Calculated properties

Within DFT-PBE, Pt4Co2Ge3 in Amm2 (-1% biaxial strain in the (001) plane) is found to have a lattice constant a of 3.639 Å, a lattice constant b of 10.80 Å, a lattice constant c of 6.651 Å, a density of 14.18 g/cm³, a mean distance to the nearest neighbour of 2.433 Å and a shortest distance from Ge to its first shell of neighbours of 2.367 Å.
Mg<sub>2</sub>Cd<sub>3</sub>SeTe<sub>4</sub> in Cm (+1.5% uniaxial strain along [010]) was studied in DFT-PBE, where its longest distance from Cd to its first shell of neighbours equals 2.874 Å and its mean transverse strain equals -0.511 %.
Within HSE06@PBE, zinc oxide (+1% uniaxial strain along [11-20]) is found to have a theoretical band gap of 2.4 eV. As measured, unstrained ZnO (P63mc) has a band gap of 3.2 eV (300 K).
Within DFT-PBE, Cu<sub>3</sub>TeS<sub>3</sub>Cl in R3m (+1% biaxial strain in the (11-20) plane, other dimensions held) (remark: doubtful) is found to have a hole mass (harmonic mean over directions) of 0.982 m_e.
Within DFT-PBEsol, CdZnAl<sub>4</sub>O<sub>8</sub> in F-43m (remark: doubtful) is found to have a hole mass (harmonic mean over directions) of 0.885 m_e.
Ga<sub>3</sub>Al<sub>3</sub>N<sub>4</sub>P<sub>2</sub> in Cm was studied in DFT-PBEsol, where its volume equals 13 Å³/atom.
Within DFT-PBEsol, ordered Zr<sub>0.75</sub>Ti<sub>0.25</sub>O<sub>2</sub> in P-43m (remark: without LO-TO splitting) is found to have a top optical phonon of 725 cm-1.
magnesium metavanadate in Fm-3m was studied in HSEsol, where its theoretical smallest direct gap equals 0.854 eV.